First-principles data

La3GeC [Pmc2_1] was studied in r2SCAN, where its unscreened plasma energy of free electrons equals 2.67 eV, its least unscreened plasma energy over polarisations equals 2.27 eV, its lowest plasmon equals 12.53 eV, its sunlight absorbed by an opaque piece equals 54 %, its daylight through a 10 nm film equals 29 % and its width of hyperbolic range equals 0.00 eV.
Cu2Au5Zn [I4/mmm] was studied in r2SCAN, where its states at Fermi level with spin-orbit coupling equals 0.30 per eV per atom.
Within r2SCAN, ordered CaMg0.75Zn0.25 [P4/mmm] is found to have a permittivity at 633 nm (ε1) of -6.7 and a permittivity at 633 nm (ε2) of 9.7.
Within r2SCAN, Ce2RhIr [P2_1/m] is found to have a reflectance (450 nm) of 57 %, a reflectance (550 nm) of 57 %, a reflectance (633 nm) of 56 % and a reflectance (650 nm) of 55 %.
Within r2SCAN, Ta4Fe5Zn [P4/mmm] is found to have a field gradient Vzz (Zn) of -1.72 ×10²¹ V/m², a field gradient's asymmetry (Zn) of 0.00, a quadrupole coupling size (Zn) of 5.08 MHz and a highest NQR line (Zn) of 1.52 MHz.
Ba2LaFe2O7 [I4/mmm] was studied in r²SCAN+U, where its quadrupole coupling size (La) equals 0.424 MHz, its highest NQR line (La) equals 0.091 MHz, its field gradient Vzz (Fe) equals -2.80 ×10²¹ V/m² and its field gradient's asymmetry (Fe) equals 0.00.
Within r2SCAN, LaYIn3 [Cmcm] is found to have a mean Bader basin volume (La) of 25.5 Å³, a mean Bader basin volume (Y) of 19.9 Å³ and a mean Bader basin volume (In) of 31.6 Å³.
Within r2SCAN, K2WO3S [C2/m] is found to have a mean Bader basin volume (K) of 20.0 Å³, a mean Bader basin volume (W) of 12.5 Å³, a mean Bader basin volume (O) of 18.7 Å³ and a mean Bader basin volume (S) of 35.2 Å³.
Ga2ZrBr4Cl2 [C2/m] was studied in r²SCAN+rVV10, where its electrons per atom (filled shells, Cl 3p) equals 5.4 and its band centre from the valence band top (filled shells, Cl 3p) equals -2.39 eV.
Within r2SCAN, Sc2Hf [C2/m] is found to have a states at the Fermi level per eV per atom of its element (Sc 3d) of 0.64 and a states at the Fermi level per eV per atom of its element (Hf 5d) of 0.66.
URuB4 [Cmmm] was studied in r2SCAN, where its formation energy equals -0.6 eV/atom.
CaFeRuAs2 [I-4m2] was studied in r2SCAN, where its field gradient Vzz (Ru) equals 3.31 ×10²¹ V/m², its field gradient's asymmetry (Ru) equals 0.11, its quadrupole coupling size (Ru) equals 36.9 MHz, its highest NQR line (Ru) equals 11.0 MHz, its field gradient Vzz (As) equals -3.00 ×10²¹ V/m² and its field gradient's asymmetry (As) equals 0.90.
Within r2SCAN, Cr2NiIr [P4/mmm] is found to have a nearest neighbours (Cr–Cr) of 2.61 Å and a nearest neighbours (Ni–Ir) of 2.61 Å.
ordered In1.5Ga0.5O3 [R-3] was studied in r2SCAN, where its hole mass (in the ab plane) equals 3.6 m_e and its hole mass (along c) equals 2.6 m_e.
Within r2SCAN, UPt4Au [F-43m] is found to have a sizes of spin moments (with spin-orbit coupling, U) of 1.75 μB.
Within r2SCAN, ScZrAl2 [Amm2] is found to have a mean Bader basin volume (Sc) of 12.8 Å³, a mean Bader basin volume (Zr) of 19.4 Å³ and a mean Bader basin volume (Al) of 23.5 Å³.